lanthanum tantalate in Cmc2₁ by WC (remark: doubtful: it includes the strain energy of another functional's geometry) → enthalpy of formation -3.36 eV/atom
Cu₂FeAlO₄ in P3̄m1 by rigid-ion Morse (force field) (remark: without LO-TO splitting) → highest phonon wavenumber at q = 0 (without LO–TO splitting) 954 cm⁻¹
TiMoCo₃Pt₃ in P4̄m2, on the lattice of TiMoCo3Al3 by TM → density of states within about 0.2 eV of the Fermi energy 0.800 states/eV per atom, spin polarization around the Fermi energy -36.64 %, maximum site-projected spin moment 1.437 μ_B
SnZnSe₂ in P3m1, at 4 GPa by r2SCAN+D3(BJ) → average volume per atom 24.8 A^3/atom
Mo2Cr3C2 in C2/m by PBEsol (remark: without LO-TO splitting) → highest phonon wavenumber at q = 0 (without LO–TO splitting) 642 cm⁻¹
ordered HgSe₀.₈Te₀.₂ in R3m, +3% biaxial strain in the (0001) plane by PET-MAD-S 1.6 (machine-learned potential) → average volume per atom 32.0 A^3/atom
Al3AsSeS2 in Cm by optB88-vdW → density of states within about 0.2 eV of the Fermi energy 0.373 states/eV per atom
mercury(II) molybdate in P2/c by rMGGAC → computed band-gap energy 2.26 eV
Cs₂HAuI₆ in I4/mmm by HSE06 → average volume per atom 43.1 A^3/atom
BaHfN₂O₈ in P3̄m1 by PBEsol (remark: doubtful: two programs disagree under PBEsol) → directionally averaged hole effective mass (harmonic mean) 2.366 m_0
RaSrSTe in R3m by HSE06 → K0 37 GPa
NiZrGeAs in P4/nmm, +2.25% shear strain between [110] and [001] by r²SCAN → net magnetic moment μ 0.09 μB/atom
Mg₃AuIn₂ in P4/mmm by PBEsol → K0 55 GPa
MnCoCd₂ in P4/mmm by PBEsol → net magnetic moment μ 1.22 μB/atom
ordered Hf₀.₈Zr₀.₂S₀.₂Te₁.₈ in Cm by HSE06 → density of states within about 0.4 eV of the Fermi energy 0.138 states/eV per atom
MnPt₃Ni₄ in P4/mmm, +0.5% biaxial strain in the (001) plane by PBEsol+DMFT (remark: not the ground state) → largest persistent d-electron local moment in the paramagnet 3.470 μ_B, largest unscreened (instantaneous) d-shell local moment 3.641 μ_B